Calculations on NbSi2C3 in #44 with PET-OMat-S (machine-learned potential) yield a lowest zone-centre optic mode frequency (negative when imaginary) of 169.3 cm⁻¹.

With LDA, we obtain for Nb3SeS8 in C2/m (remark: doubtful: it includes the strain energy of another functional's geometry) a heat of formation of -0.82 eV/atom.